Calculated properties

Formula  Method  Remark  ETS − EIS, with the reactants adsorbed separately as the initial state [eV]
elementary step HI(ads) + F(ads) → HF(ads) + I(ads) on W(110)  optB88-vdW//rev-vdW-DF2  the same calculation in rev-vdW-DF2 missed its lab check  0.09